First-principles data

crystal  space group  system  method  density of states within about 0.4 eV of the Fermi energy [states/eV per atom]  DOS spin polarization near EF [%]  net spin magnetisation per cell [Bohr magnetons]  maximum spin magnetic moment on a single atom [Bohr magnetons]
tetragonal Fe3CoNi12  P4/mmm  Cu replacing Ni (site 1 of 5), with 4.17% copper  PBEsol  1.021  -65.72  35.41  2.869